crystal & case & method & remark & d$_{min}$(N_ads-Ti_surf) [Å] \\
\hline
ZrCp(NMe2)3 adsorbed on TiN(111), with a full layer of O in the places of the next N & coverage 0.68 per nm², intact & rev-vdW-DF2 & an idealized termination; a bond of the surface opens & 2.04 \\
NH$_2$ on the bare (001) surface of TiSi$_2$ in the C54 structure & coverage 0.64 per nm², intact & RPBE & the thin slab distorts; the surface is metastable, as it has a lower form & 2.29 \\